Computed values

Compound & Space group & Method & Result \\
\hline
monoclinic Cd[B(OH)$_{4}$]$_{2}$·2H$_{2}$O & P2/c, no. 13 & r²SCAN+rVV10 & mean Bader atomic volume of cadmium 14.1 Å^3; mean Bader atomic volume of hydrogen 1.8 Å^3; mean Bader atomic volume of boron 1.2 Å^3; mean Bader atomic volume of oxygen 15.2 Å^3 \\
NiNb2O6 & P1 & r²SCAN+U & mean Bader atomic volume of nickel 8.9 Å^3; mean Bader atomic volume of niobium 9.1 Å^3; mean Bader atomic volume of oxygen 12.5 Å^3 \\
W2Ni6Ru & C2/m & r2SCAN & mean Bader atomic volume of tungsten 13.5 Å^3; mean Bader atomic volume of nickel 11.1 Å^3; mean Bader atomic volume of ruthenium 14.3 Å^3 \\
rhombohedral Zn$_{4}$InAs$_{3}$ & R-3m, no. 166 & r2SCAN & mean Bader atomic volume of zinc 15.5 Å^3; mean Bader atomic volume of indium 27.4 Å^3; mean Bader atomic volume of arsenic 26.9 Å^3 \\
monoclinic C$_{6}$H$_{5}$Ag$_{2}$ClO$_{5}$S & P2$_{1}$/c, no. 14 & r²SCAN+rVV10 & mean Bader atomic volume of silver 20.4 Å^3; mean Bader atomic volume of hydrogen 3.8 Å^3; mean Bader atomic volume of carbon 9.0 Å^3; mean Bader atomic volume of oxygen 15.8 Å^3; mean Bader atomic volume of sulfur 5.2 Å^3; mean Bader atomic volume of chlorine 25.1 Å^3 \\
monoclinic InRuI$_{6}$ & C2, no. 5 & r²SCAN+rVV10 & mean Bader atomic volume of indium 17.8 Å^3; mean Bader atomic volume of ruthenium 16.5 Å^3; mean Bader atomic volume of iodine 42.5 Å^3 \\
tetragonal Tl$_{4}$CdV$_{5}$O$_{15}$Cl & P4, no. 75 & r2SCAN & mean Bader atomic volume of thallium 30.2 Å^3; mean Bader atomic volume of cadmium 15.0 Å^3; mean Bader atomic volume of vanadium 7.7 Å^3; mean Bader atomic volume of oxygen 17.0 Å^3; mean Bader atomic volume of chlorine 28.2 Å^3 \\
orthorhombic Ba$_{2}$AgZrTe$_{5}$ & Cmc2$_{1}$, no. 36 & r²SCAN+rVV10 & mean Bader atomic volume of silver 22.9 Å^3; mean Bader atomic volume of barium 27.7 Å^3; mean Bader atomic volume of zirconium 15.8 Å^3; mean Bader atomic volume of tellurium 41.3 Å^3 \\
orthorhombic Mg$_{7}$SiN$_{6}$ & Ibam, no. 72 & r2SCAN & mean Bader atomic volume of magnesium 5.3 Å^3; mean Bader atomic volume of silicon 3.2 Å^3; mean Bader atomic volume of nitrogen 19.7 Å^3 \\
hexagonal Zr$_{5}$ZnSb$_{3}$ & P6$_{3}$/mcm, no. 193 & r2SCAN & mean Bader atomic volume of zirconium 16.4 Å^3; mean Bader atomic volume of zinc 19.1 Å^3; mean Bader atomic volume of antimony 29.2 Å^3 \\
orthorhombic SrTaO$_{3}$ & Pnma, no. 62 & r2SCAN & mean Bader atomic volume of strontium 16.3 Å^3; mean Bader atomic volume of tantalum 9.9 Å^3; mean Bader atomic volume of oxygen 13.0 Å^3 \\
tetragonal YPdZnGe$_{2}$ & I-4m2, no. 119 & r2SCAN & mean Bader atomic volume of yttrium 16.1 Å^3; mean Bader atomic volume of palladium 19.9 Å^3; mean Bader atomic volume of zinc 13.8 Å^3; mean Bader atomic volume of germanium 20.0 Å^3 \\
hexagonal Y$_{10}$Sb$_{3}$Te$_{3}$ & P-62m, no. 189 & r²SCAN+rVV10 & mean Bader atomic volume of yttrium 20.4 Å^3; mean Bader atomic volume of antimony 39.3 Å^3; mean Bader atomic volume of tellurium 37.5 Å^3 \\
orthorhombic ZrNb$_{2}$Mo$_{2}$ & Cmcm, no. 63 & r2SCAN & mean Bader atomic volume of zirconium 14.7 Å^3; mean Bader atomic volume of niobium 17.0 Å^3; mean Bader atomic volume of molybdenum 20.0 Å^3 \\
monoclinic C$_{4}$H$_{10}$Cl$_{4}$NbS$_{2}$ & P2$_{1}$, no. 4 & r²SCAN+rVV10 & mean Bader atomic volume of niobium 12.5 Å^3; mean Bader atomic volume of carbon 9.7 Å^3; mean Bader atomic volume of hydrogen 6.1 Å^3; mean Bader atomic volume of sulfur 21.8 Å^3; mean Bader atomic volume of chlorine 31.8 Å^3 \\
trigonal RbGaUCl$_{6}$ & P-31c, no. 163 & r²SCAN+U & mean Bader atomic volume of rubidium 30.0 Å^3; mean Bader atomic volume of gallium 24.4 Å^3; mean Bader atomic volume of uranium 19.1 Å^3; mean Bader atomic volume of chlorine 36.4 Å^3 \\
Sn(SO4)2 & C2/m & r²SCAN+rVV10 & mean Bader atomic volume of tin 10.6 Å^3; mean Bader atomic volume of sulfur 3.6 Å^3; mean Bader atomic volume of oxygen 15.3 Å^3 \\
tetragonal FeRhIr$_{2}$ & I4/mmm, no. 139 & r2SCAN & mean Bader atomic volume of iron 9.3 Å^3; mean Bader atomic volume of rhodium 13.6 Å^3; mean Bader atomic volume of iridium 15.9 Å^3 \\
MgIr3(SO4)6 & R3 & r2SCAN & mean Bader atomic volume of magnesium 4.6 Å^3; mean Bader atomic volume of iridium 13.2 Å^3; mean Bader atomic volume of sulfur 3.5 Å^3; mean Bader atomic volume of oxygen 14.4 Å^3 \\
cubic Eu$_{4}$Os$_{6}$O$_{19}$ & I23, no. 197 & r2SCAN & mean Bader atomic volume of europium 17.2 Å^3; mean Bader atomic volume of osmium 10.4 Å^3; mean Bader atomic volume of oxygen 12.6 Å^3 \\
tetragonal Co$_{2}$MnIn & P4/mmm, no. 123 & r2SCAN & mean Bader atomic volume of cobalt 13.3 Å^3; mean Bader atomic volume of manganese 11.3 Å^3; mean Bader atomic volume of indium 16.0 Å^3 \\
monoclinic Sr$_{2}$LuCrO$_{6}$ & C2/m, no. 12 & r²SCAN+U & mean Bader atomic volume of strontium 16.1 Å^3; mean Bader atomic volume of lutetium 11.1 Å^3; mean Bader atomic volume of chromium 6.2 Å^3; mean Bader atomic volume of oxygen 13.0 Å^3 \\
monoclinic Cs$_{4}$HI$_{2}$Br & P2/m, no. 10 & r²SCAN+rVV10 & mean Bader atomic volume of cesium 42.8 Å^3; mean Bader atomic volume of hydrogen 27.8 Å^3; mean Bader atomic volume of iodine 62.7 Å^3; mean Bader atomic volume of bromine 47.2 Å^3 \\
orthorhombic C$_{8}$H$_{16}$CuIN$_{2}$ & C222$_{1}$, no. 20 & r²SCAN+rVV10 & mean Bader atomic volume of nitrogen 10.7 Å^3; mean Bader atomic volume of hydrogen 6.9 Å^3; mean Bader atomic volume of copper 17.6 Å^3; mean Bader atomic volume of carbon 7.8 Å^3; mean Bader atomic volume of iodine 49.7 Å^3 \\
SrZnB2O5 & C2 & r2SCAN & mean Bader atomic volume of strontium 16.6 Å^3; mean Bader atomic volume of zinc 11.0 Å^3; mean Bader atomic volume of boron 1.6 Å^3; mean Bader atomic volume of oxygen 15.1 Å^3 \\
triclinic Ba$_{2}$Te$_{2}$S$_{5}$ & P-1, no. 2 & r²SCAN+rVV10 & mean Bader atomic volume of barium 27.1 Å^3; mean Bader atomic volume of tellurium 30.9 Å^3; mean Bader atomic volume of sulfur 31.0 Å^3 \\
GeS2F12 & Pnnm & r²SCAN+rVV10 & mean Bader atomic volume of germanium 5.4 Å^3; mean Bader atomic volume of sulfur 8.7 Å^3; mean Bader atomic volume of fluorine 14.4 Å^3 \\
orthorhombic CuZnSe$_{2}$ & Pmn2$_{1}$, no. 31 & r2SCAN & mean Bader atomic volume of copper 14.4 Å^3; mean Bader atomic volume of zinc 14.5 Å^3; mean Bader atomic volume of selenium 28.4 Å^3 \\
Ag2Au4Ga & C2/m & r2SCAN & mean Bader atomic volume of silver 17.1 Å^3; mean Bader atomic volume of gold 19.6 Å^3; mean Bader atomic volume of gallium 12.7 Å^3 \\
cubic YbPt$_{4}$Hg & F-43m, no. 216 & r2SCAN & mean Bader atomic volume of ytterbium 14.3 Å^3; mean Bader atomic volume of platinum 18.5 Å^3; mean Bader atomic volume of mercury 20.1 Å^3 \\
marcasite-type RuSb$_{2}$ & - & r2SCAN & mean Bader atomic volume of ruthenium 18.4 Å^3; mean Bader atomic volume of antimony 23.1 Å^3 \\
tetragonal Pd$_{4}$Ag$_{3}$Bi & I4/mmm, no. 139 & r2SCAN & mean Bader atomic volume of palladium 17.0 Å^3; mean Bader atomic volume of silver 16.2 Å^3; mean Bader atomic volume of bismuth 19.3 Å^3 \\